| Crystal | Symmetry | System | Functional | Remark | Result |
|---|---|---|---|---|---|
| third transition state in the aqueous cleavage of the Si-O bond of Si(OH)3-OGe(OH)3 (a cluster model of SiGe's oxide) by H2F3⁻ | - | 3 further explicit waters, etchant at 1 mol/L, associative path; at this point: Si-O breaks and H transfer | B3LYP-D4/C-PCM | - | Si–O(leaving group) distance 2.212 Å; abs(ν$_{imag}$) 115 cm⁻¹ |
| surface reaction Si$_2$Cl$_6$* → SiCl$_2$SiCl$_3$* + Cl* over PtSi(011), Si-terminated, axes b < a < c, with a preadsorbed F density of 5.1 per nm² | - | 1.58 nm² surface supercell | harmonic transition-state theory on optB88-vdW//rev-vdW-DF2 | the same calculation in rev-vdW-DF2 missed its lab check on clean surfaces' barriers; the layer rearranges into a higher form than its reference, and a lower one may exist; may be too fast, as any rise to the separated fragments isn't counted | log10 of the forward rate coefficient in s⁻¹ at 200 °C -16.5; log10 of the forward rate coefficient in s⁻¹ at 300 °C -11.5; log10 of the forward rate coefficient in s⁻¹ at 400 °C -8.0; log10 of the unblocked reaction probability per gas-surface encounter at 300 °C (no blocking by the layer) -23.6 |
| bare W(110) | - | reaction AlMe2(OiPr) → AlMe(OiPr)* + Me* (dissociative adsorption), 1.13 nm² cell | RPBE//r2SCAN+rVV10 | not checked against measurements | precursor-state adsorption energy before reaction (negative = bound) -1.04 eV; reaction energy from separated reactants to product -1.24 eV; reaction energy at the most stable site found, from separated reactants to product -1.46 eV |
| near-interfacial H_i defect in the a-Al$_2$O$_3$/single-layer MoS$_2$ heterostructure | - | 2.4 Å from interface 1 in a-Al$_2$O$_3$, bonded to 1 O for q = +1 and to 1 H for q = -1 | r2SCAN+rVV10 | one site in one model; one charge is only metastable; its depth differs with its charge; the same calculation in HSE06 missed its lab check | trap level E$_t$(+1/0) measured from E$_V$ of the MoS$_2$ monolayer 3.88 eV |
| alpha-Al2O3 | R-3c | Ga on Al's site next to Si on Al's site, in its lowest form at each charge | DD-r2SCAN | not checked against measurements | lowest eigenvalue of the elastic dipole tensor in charge state -1, with the Fermi level at the VBM (positive for lattice expansion) 8.0 eV; middle eigenvalue of the elastic dipole tensor, charge state -1, E$_F$ at the valence band maximum (positive for lattice expansion) 25.4 eV; P$_1$ in the -1 charge state for E$_F$ = E$_v$ (elastic dipole principal values ordered P$_1$ ≥ P$_2$ ≥ P$_3$, positive for dilatation of the crystal) 25.4 eV |
| elementary step Si$_2$Cl$_6$* → SiCl$_2$SiCl$_3$* + Cl* on the Si-precovered (7.6 per nm²) Si-terminated IrSi(011) surface, axes b < a < c | - | 1.57 nm² surface supercell | r2SCAN+rVV10//rev-vdW-DF2 | the same calculation in rev-vdW-DF2 missed its lab check on clean surfaces' barriers | E$_a$ from the adsorbed reactant 0.23 eV; E$_{TS}$ relative to the gas-phase reactant -0.37 eV |
| MgO | Fm-3m | Li on Mg's site next to interstitial H, charge -1, spin 1/2, about C3v symmetry, nucleus: Mg with 6 O at 1.98 to 2.12 Å, 3.62 Å from the atom with the most spin, mean of 3 alike | r2SCAN on HSE06 geometries | this charge is never the stable one; the isotropic part lacks core polarization | isotropic HFCC of magnesium-25 -2.96 MHz; ²⁵Mg axial hyperfine parameter b (A∥ = a + 2b) -0.34 MHz |
| gas-phase ligand exchange Cu(iPr-amd) + SiH(CH3)3 → CuH + Si(CH3)3(N(C(CH3)(NCH(CH3)2))(CH(CH3)2)) | - | iPr-amd: N,N'-diisopropylacetamidinate | r2SCAN-D4//ωB97X-D3(BJ) | not checked against measurements; the saddle lies below the separated products | enthalpy of activation at 298 K (singlet pathway, from separated reactants) -19.5 kJ/mol |